Computed values

According to r²SCAN, a neutral Zn vacancy in HgZn2S3 in Fdd2 (site 8a at 0 0 1.0, Zn-rich) has a change of net moment of 0.0 μB.

According to r²SCAN, a neutral missing Sn atom (VSn) in triclinic O₁₀Sn₄Ti in #2 (site 1a at 0 0 0, Sn-rich) has a change of net moment of 0.0 μB.

According to r2SCAN+U, a neutral missing Fe atom (VFe) in bixbyite-type Fe₂O₃ (site 8a at 0 0 0, Fe-rich) has a change of net moment of 2 μB.

According to r²SCAN, a neutral missing Sr atom (VSr) in melilite-type MgO₇Si₂Sr₂ (Sr-rich) has a change of net moment of 0.0 μB.